Calculated properties

| Crystal | Space group | System | Functional | net magnetic moment μ [μB per atom] |
|---|---|---|---|---|
| titanium niobium oxide (TiNbO₄) | #119 | sheared by +6.75% between the [100] and [001] axes | DFT-PBEsol | 0.1 |
| vanadium selenide (VSe₅) | #63 | moments aligned ferromagnetically | vdW-DF-cx | 0.2 |
| FePdTi₂ intermetallic | #123 | - | PBEsol+SOC | 0.1 |
| rubidium neodymium oxide (RbNdO₂) | #166 | - | DFT-PBEsol | 0.8 |
| CoNi₄Ru₂Al₄ intermetallic | #156 | sheared by +0.75% between the [112̄0] and [11̄00] axes | DFT (r2SCAN) | 0.3 |
| CoPSiO | Pmc21 | - | hybrid DFT (HSE06) | 0.5 |
| strontium vanadium niobium oxide (Sr₂VNbO₆) | #12 | ferromagnetic (010) planes stacked antiferromagnetically | DFT-PBEsol | 0.0 |
| Rh₃NiGa₂ intermetallic | #164 | - | DFT (r2SCAN) | 0.3 |